{"compound": "BaRh3B2", "space_group": "P6/mmm", "system": "-1% biaxial strain in the (0001) plane", "method": "optB88-vdW", "DOS within ~0.2 eV of EF [states/eV per atom]": 0.373, "strain energy [meV atom⁻¹]": 3.456, "average in-plane normal stress (+ tensile, − compressive) [GPa]": -3.788}
{"compound": "Y2CuZn", "space_group": "P4/mmm", "method": "HSE", "DOS within ~0.2 eV of EF [states/eV per atom]": 0.592, "average Fermi velocity [10⁵ m/s]": 4.371, "polycrystalline shear modulus in the Voigt-Reuss-Hill approximation [GPa]": 36.69, "Hill Young's modulus EH [GPa]": 92.43, "elastic modulus C11 [GPa]": 108.6, "elastic modulus C12 [GPa]": 40.32}
{"compound": "VRuGa", "space_group": "I4mm", "method": "HSE03", "DOS within ~0.2 eV of EF [states/eV per atom]": 0.327, "average Fermi velocity [10⁵ m/s]": 4.060}
{"compound": "MoMn5", "space_group": "C2/m", "method": "GGA-PBEsol", "DOS within ~0.2 eV of EF [states/eV per atom]": 1.399, "spin polarization near EF [%]": 37.24, "polycrystalline shear modulus in the Voigt-Reuss-Hill approximation [GPa]": 86.33, "Hill Young's modulus EH [GPa]": 232.9, "max. atomic spin moment ms [Bohr magnetons]": 1.592, "νH": 0.349}
{"compound": "β-Sn", "space_group": "I41/amd", "system": "+2% biaxial strain in the (110) plane, other dimensions held", "method": "GGA-PBEsol", "DOS within ~0.2 eV of EF [states/eV per atom]": 0.494, "average Fermi velocity [10⁵ m/s]": 12.31, "Drude plasma energy ħω_p averaged over directions [eV]": 8.842, "orientationally averaged ρλ figure of merit [10⁻¹⁶ Ω m²]": 8.630, "strain energy [meV atom⁻¹]": 8.319, "average in-plane normal stress (+ tensile, − compressive) [GPa]": 2.346}
{"compound": "MgZr2N", "space_group": "R-3m", "method": "GGA-PBEsol", "DOS within ~0.2 eV of EF [states/eV per atom]": 0.778, "average Fermi velocity [10⁵ m/s]": 2.879, "Drude plasma energy ħω_p averaged over directions [eV]": 3.694, "unscreened plasma energy in the basal plane [eV]": 3.745, "Drude plasma frequency for light polarized along c [eV]": 3.591, "orientationally averaged ρλ figure of merit [10⁻¹⁶ Ω m²]": 12.17}
{"compound": "NbTi2SiC4", "space_group": "P3m1", "method": "r²SCAN", "DOS within ~0.2 eV of EF [states/eV per atom]": 0.439}
{"compound": "Co3N", "space_group": "P6322", "system": "+1.5% uniaxial strain along [0001]", "method": "r²SCAN", "DOS within ~0.2 eV of EF [states/eV per atom]": 0.950, "spin polarization near EF [%]": -71.53, "max. atomic spin moment ms [Bohr magnetons]": 1.317, "strain energy [meV atom⁻¹]": 1.303, "uniaxial stress (tension positive) [GPa]": 2.810}